DFT results

Formula, Symmetry, Case, Method, Result
MgZnPF, #187, -, PBE+D3, elastic modulus C33 165.7 GPa; elastic modulus C44 26.19 GPa
W3MoTe8, #187, -, rVV10, elastic modulus C33 50.61 GPa; elastic modulus C44 16.97 GPa
YScPb, #139, -, DFT (PBE), elastic modulus C33 140.2 GPa; elastic modulus C44 29.66 GPa
PbSiGe2, #115, on the lattice of SnSiGe2, DFT (r2SCAN), elastic modulus C33 108.0 GPa; elastic modulus C44 43.67 GPa; Poisson's ratio from the Hill-averaged bulk and shear moduli 0.281; aggregate compressional wave velocity VP 4.379 km/s; isotropic aggregate VS 2.418 km/s; elastic Debye temperature θD 275.3 K
AlBN2, #156, -, DFT (PBE), elastic modulus C33 621.3 GPa; elastic modulus C44 121.1 GPa
WMoN2, #156, -, DFT (PBE), elastic modulus C33 623.5 GPa; elastic modulus C44 50.56 GPa
Sr2PbTiO6, #99, -, DFT (PBEsol), elastic modulus C33 58.85 GPa; elastic modulus C44 47.98 GPa
PbFCl-type LaOI, P4/nmm, -, DFT (PBE), elastic modulus C33 3.55 GPa; elastic modulus C44 1.36 GPa; Poisson's ratio from the Hill-averaged bulk and shear moduli 0.205